First-principles data

Compound; Space group; Functional; ε′(633 nm); Imaginary permittivity ε″ at 633 nm
Ca2NiPt4Sn3; P-4m2, no. 115; r²SCAN; -7.6; 16
La5Ni5Zn2; C2/m, no. 12; r²SCAN; 0.26; 22
Ba2PdInO6; Fm-3m, no. 225; r²SCAN; 8.6; 3.7
Pd3ZnSb; P2_1/m, no. 11; r²SCAN; -3.2; 14
Au4InBiSb2; I4/mmm, no. 139; r²SCAN; -27; 22
Sr3Pd20P6; Fm-3m, no. 225; r²SCAN; -2.9; 15
La5TaN6; C2/m; r²SCAN; 5.1; 3.1
Ba3Bi2MgO9; P-3m1, no. 164; r²SCAN; 4.9; 1.8
La4MgAgZn2; R-3m, no. 166; r²SCAN; -5.1; 20
MnZn2Al; P4/mmm, no. 123; r²SCAN; -3.6; 19
Bi3Te4; Cmmm; r²SCAN+rVV10; -6.4; 39
SrIrGeSi2; I4mm; r²SCAN; -9.2; 15
Sc3Au2; P4/mbm, no. 127; r²SCAN; -7.9; 13
SrIr4In6; I-42m, no. 121; r²SCAN; 1.3; 12
ScFePt6; P4/mmm, no. 123; r²SCAN; 4.4; 36
Zr8Pd3Au; P4/mmm, no. 123; r²SCAN; -6.2; 28